Calculated properties

compound  space group  system  theory  remark  result
Sn3Ge5Se5Te3  Pm, no. 6  neutral tin vacancy defect (next to 3 Se), 32-atom simulation cell, with respect to the elemental phases  HSE06  doubtful: it includes the strain energy of another functional's geometry  formation energy E_f 2.15 eV
La3RuSn  -  slab model of the (010) surface, around 7 Å in thickness, indices relative to the ordered structure's axes, outermost La exchanged for Lu  r²SCAN  -  workfunction 2.96 eV